Calculated properties

* SiO2/Si3N4 interface, model's 8 Si atoms bonded to two N and two O in the amorphous Si3N4 in a stack: PBEsol on HSE06 geometries (remark: atoms' shifts narrowly missed their lab check; one small model of the interface; the frozen core made Si's shifts 12% too large in test molecules) ⟨ΔEB⟩ of Si 2p (initial state, zero at the mean line inside the amorphous Si3N4) 0.28 eV, minimum initial-state Si 2p core-level shift relative to the mean line inside the amorphous Si3N4 -0.05 eV, Si 2p ΔBE_max (initial state, vs. a-Si3N4 interior mean) 0.62 eV